DFT (r2SCAN) gives the point defect As_Pd in Ge1 Ni1 Pd1 (P4/nmm) (substitution level 1/8) a density of states within about 0.4 eV of the Fermi level of 0.336 states/eV per atom.

SOGGA11 gives Co1 V2 (I4/mcm) a density of states within about 0.4 eV of the Fermi level of 1.362 states/eV per atom.